Simulation summary

Within PBE, a neutral Si monovacancy (VSi) (site 1 of 8) in C1 Ge3 Si4 (Pm) (32-atom cell, μ_i = μ_i(pure element)) is found to have an energy of formation of 1.5 eV.

Within PBE, Nb1 O10 Sb2 Ta1 (P1) is found to have a Ta–neighbour distance averaged over the 6 closest atoms of 2.022 Å.